First-principles data

At the DD-RSH-CAM with spin-orbit coupling level, CaBi4O9 (No. 13) shows a calculated excess of the least direct gap over the band gap by DD-RSH-CAM of 0.27 eV.
At the DFT-r2SCAN level, V2BC (No. 63) shows a density of 5.69 g/cm³, an energy above competing phases of 44 meV/atom, a cohesive energy of 6.49 eV/atom and a states at Fermi level of 0.49 per eV per atom.
According to DFT-r2SCAN, the Ti3SiO (130) surface (No. 63) has a surface energy of 1.58 J/m2.
At the r2SCAN with independent particles and HSE06's gap, at long wavelengths level, OsAl2 (I4/mmm) shows a long-wave birefringence by independent particles of 0.124 and a long-wave refractive index by independent particles of 3.65.
According to r2SCAN+rVV10, the Fe5Al6 (001) surface (No. 71) has a work function of 4.47 eV.
According to r2SCAN+U, Cu2Nb2O7 (P-1) has a volume of 13.1 Å³/atom.
At the r2SCAN+rVV10 level, InGa7Sb8 (No. 216) shows a bulk modulus of 54 GPa.
At the DFT-r2SCAN level, Ca7Pb3N2 (Cmmm) shows a shear modulus of 39 GPa and a Young's modulus of 93 GPa.